Calculations on Rb4AuCl3 (Pm-3m) with DFT (r2SCAN) yield a hole eff. mass (directional harmonic avg.) of 1.096 m_e. With OFR2, we obtain for tetragonal Ti4Pt4SnSi3 (#121) a hole eff. mass (directional harmonic avg.) of 0.726 m_e. Calculations on hexagonal CsCdP (#187) with PBEsol+D3(BJ) yield a hole eff. mass (directional harmonic avg.) of 0.202 m_e. With DFT (PBEsol), we obtain for orthorhombic BaCaZnP2 (#36) a hole eff. mass (directional harmonic avg.) of 0.602 m_e, a GH of 33.38 GPa, a Hill-averaged Young's modulus of 82.82 GPa, a VRH Poisson's ratio of 0.241 and a polycrystalline P-wave velocity of 4.810 km s⁻¹. Calculations on rhombohedral CaHg2Zn2S5 (#160) with DFT (r2SCAN) yield a hole eff. mass (directional harmonic avg.) of 0.406 m_e. Calculations on triclinic In6Te3Se2S (#1) with r2SCAN+D3(BJ) yield a hole eff. mass (directional harmonic avg.) of 0.287 m_e, a highest zone-center phonon frequency of the computed cell of 257.4 cm⁻¹ and an enthalpy of mixing ΔH_mix from the Cm end members In2TeSe and In2TeS of -0.182 meV atom⁻¹. Calculations on monoclinic Ba3SrSn2Te6 (#8) with DFT (PBEsol) (remark: doubtful) yield a hole eff. mass (directional harmonic avg.) of 0.478 m_e. Calculations on triclinic Na2TlBiI4Br2 (#1) with vdW-DF-C09 yield a hole eff. mass (directional harmonic avg.) of 1.032 m_e.